1. TiO$_2$(101) (anatase, clean surface), surface Ti atom (bonded to 5 O, and to N of the adsorbate; 0.7 Å below the adsorbate-free surface's top heavy atom) beside intact adsorbed N2H4, surface concentration Γ = 0.86 nm⁻²: r²SCAN ΔSCF on r²SCAN+rVV10 geometries (remark: less sure, as electrons probably drifted into a level that the hole pulls down; less sure for a transition metal in a compound) Ti 2p3/2 binding energy shift relative to the substrate peak -0.16 eV, final-state contribution to the Ti 2p3/2 core-level shift relative to the substrate peak 0.06 eV